InGaF₄ (C2/c, No. 15); DFT-HSE06; clamped-ion dielectric permittivity ε(∞): 3.27; RI: 1.81; linear birefringence: 0.214; reflectivity below the band gap: 0.083; electronic polarizability volume: 8.79 Å³ per formula unit
CoMoTeO₆ (P2₁2₁2, No. 18); r2SCAN+U+rVV10 and HSE06; clamped-ion dielectric permittivity ε(∞): 4.43; phonon contribution to the static permittivity: 10.1; RI: 2.11; linear birefringence: 0.247; reflectivity below the band gap: 0.127; electronic polarizability volume: 14.7 Å³ per formula unit